DFT results

rev-vdW-DF2 predicts that CH3 adsorbed on Ru(0001) precovered with 5.9 O per nm² (1.02 nm² cell) (remark: this method missed its lab check on clean surfaces) has an adsorbate binding energy (negative = attractive) of -2.15 eV and a weakening of adsorption relative to the clean surface (positive if weaker) of 0.33 eV.
RPBE//rev-vdW-DF2 predicts that Si₂H₆ on Mo(321) with 6.3 preadsorbed I atoms per nm² (in-plane cell area 1.11 nm²) (remark: the same calculation in rev-vdW-DF2 missed its lab check on clean surfaces; the layer rearranges into a higher form than its reference, and a lower one may exist; an adsorbate has partly split; an adsorbed state may be short-lived; it may split as it lands) has an adsorbate binding energy (negative = attractive) of -0.09 eV and a weakening of adsorption relative to the clean surface (positive if weaker) of 1.78 eV.
rev-vdW-DF2//r²SCAN+rVV10 gives EtOH adsorbed on hydroxylated α-Al2O3(1-102), with 4.1 terminal OH and 4.1 bridging OH per nm² (coverage 0.82 per nm², intact) (remark: not checked against measurements) an electronic adsorption energy ΔE_ads, exothermic negative of -1.65 eV.
optB88-vdW//rev-vdW-DF2 gives SiBr2I2 adsorbed on Mo/Si-terminated tetragonal MoSi2(110) (remark: the same calculation in rev-vdW-DF2 missed its lab check) an adsorbate binding energy (negative = attractive) of -3.00 eV and an energy of formation from HBr(g), SiH₄(g), HI(g) and H₂(g) of -5.90 eV.